Simulation summary

| crystal | symmetry | case | theory | result |
|---|---|---|---|---|
| BiSbTe$_2$Cl$_2$ | No. 6 | - | optB88-vdW | electron effective mass m* 0.18 m0 |
| In2Br4ICl | Cm | - | MACE-MPA-0+D3(BJ) (machine-learned potential) | V/N 32 A^3/atom |
| ordered Hf$_{0.5}$Ti$_{0.5}$Ge$_2$ | No. 38 | - | r2SCAN | unit cell dimension a 3.710 Å; unit-cell edge length b 3.723 Å; lattice constant c 14.73 Å; D$_{calc}$ 8.435 g/cm³; mean NN distance 2.636 Å; minimum distance from Ti to its nearest neighbors 2.697 Å |
| ferroelectric LiNbO3 | R3c | +1% biaxial strain in the (11-20) plane | WC | wavenumber of the lowest-lying optical phonon at the Brillouin zone centre (negative if imaginary) 143.6 cm⁻¹ |